formula  space group  system  functional  remark  result
4H-SiC  P63mc  Ni on C's site, on the 2a site with 4 Si neighbours at a mean 1.89 Å  DD-RSH-CAM  this method missed its lab check on levels  zero-phonon transition energy for hole capture by the q = +1 defect 1.72 eV; Franck–Condon relaxation energy on hole trapping by the +1 charge state 0.66 eV; average phonon energy for hole capture in charge state +1 56 meV; classical nonradiative hole-trapping barrier (defect charge +1 before capture) 0.43 eV; luminescence peak if a centre of charge +1 captures a hole radiatively 1.06 eV; luminescence band width at 300 K for capture of a hole by the defect with charge +1 0.51 eV
α-Si₃N₄  -  Asᵢ defect  HSE06 hybrid DFT  a lower state may be missing; this method missed its lab check on levels  zero-phonon transition energy for hole capture by the q = -1 defect 3.41 eV; Franck–Condon relaxation energy on hole trapping by the -1 charge state 1.12 eV; average phonon energy for hole capture in charge state -1 67 meV; lower bound on the HR factor for hole capture at charge -1 16.7; classical nonradiative hole-trapping barrier (defect charge -1 before capture) 1.16 eV; luminescence peak if a centre of charge -1 captures a hole radiatively 2.28 eV